formula  space group  theory  net moment [μB/atom]
RaAl$_3$  Cmcm  DFT (r2SCAN)  0.00
Ba$_2$TeF$_2$  I4/mmm  r2SCAN+rVV10  0.00